Simulation summary

Task: estimate the r2SCAN+rVV10 result for a freestanding (001)-oriented film of θ-phase Al$_{2}$O$_{3}$ (C2/m, 6 cation layers thick) (indexed on a 11.8 × 2.9 × 5.6 Å cell, 2×1 cell, with 1 H2O taken up on each face per 34 Å² cell) (remark: not checked against measurements).
Answer: energy relative to the bulk α (corundum, R-3c) phase and free H2O at 0 K 248.6 meV per cation and energy of the crystal that it was cut from relative to the bulk α (corundum, R-3c) phase 76.9 meV per cation